{"compound": "Nb5B6", "space_group": "Cmmm", "system": "with the a axis shorter than b", "method": "HSE", "remark": "not checked against measurements", "ρλ along the a axis at constant λ [×10⁻¹⁶ Ω m²]": 12.0, "ρλ along the b axis at constant λ [×10⁻¹⁶ Ω m²]": 12.9, "ρλ along the c axis at constant λ [×10⁻¹⁶ Ω m²]": 14.1, "(ρ₀λ)_avg, average over transport directions, constant mean free path [×10⁻¹⁶ Ω m²]": 12.9}
{"compound": "Ir₃Li", "space_group": "Imm2", "method": "HSE", "remark": "not checked against measurements", "ρλ along the a axis at constant λ [×10⁻¹⁶ Ω m²]": 5.59, "ρλ along the b axis at constant λ [×10⁻¹⁶ Ω m²]": 11.4, "ρλ along the c axis at constant λ [×10⁻¹⁶ Ω m²]": 8.93, "(ρ₀λ)_avg, average over transport directions, constant mean free path [×10⁻¹⁶ Ω m²]": 7.93}